Calculated properties

Calculations on CdZrCu4 in No. 216 with DFT (r2SCAN) yield a theoretical band gap of 0.00 eV.

With BLYP, we obtain for LiLuRhSb in No. 216 a formation energy of -0.76 eV per atom.

With r2SCAN+rVV10, we obtain for PbInN in No. 129 a formation energy of 0.39 eV per atom.

Calculations on Zr3Pt4P4 in No. 121 with TASK yield a mean electron effective mass of 0.78 electron masses.

Calculations on C8H4P2 in P21/c with DFT-LDA (remark: doubtful) yield a mean electron effective mass of 1.50 electron masses.

With DFT-LDA, we obtain for Nb2TaSiGe5 in No. 5 a density of states within about 0.2 eV of the Fermi level of 0.386 states/eV per atom.

Calculations on BiGaSO6 in No. 149 with DFT (r2SCAN) (remark: doubtful: two programs disagree under PBEsol) yield a formation energy of -1.34 eV per atom.

With DFT (PBEsol), we obtain for Co2Pd2Pt in No. 107 (remark: without LO-TO splitting) a highest zone-center phonon frequency of 264 cm⁻¹.

Calculations on LiAlC in No. 194 with DFT (PBEsol) (remark: without LO-TO splitting) yield a highest zone-center phonon frequency of 747 cm⁻¹.

With r2SCAN+rVV10, we obtain for Rh2Cu3 in R-3m a density of states within about 0.2 eV of the Fermi level of 0.826 states/eV per atom.

Calculations on rock-salt cadmium(II) sulfide (+3.6% biaxial strain in (111), no Poisson relaxation) with hybrid DFT (HSE06) yield a mean distance to the nearest neighbour of 2.795 Å, a shortest distance from S to its first shell of neighbours of 2.795 Å and a longest distance from S to its first shell of neighbours of 2.795 Å.

Calculations on MnCdNi2 in No. 139 with DFT (PBEsol) yield a net magnetic moment of 0.00 μB per atom.

With hybrid DFT (HSE06), we obtain for GaAl4N2P3 in No. 119 (remark: doubtful: it includes the strain energy of another functional's geometry) a formation energy of -0.73 eV per atom.

With SevenNet-0 (machine-learned potential), we obtain for ordered Zr0.2Ti0.8N in No. 139 a formation energy of -1.73 eV per atom.

Calculations on SnGe in P63mc with PET-OMAD-S (machine-learned potential) yield a bulk modulus of 48 GPa.

With HSE12, we obtain for RuCoCu2Al6 in No. 156 a volume of 14.5 Å³ per atom.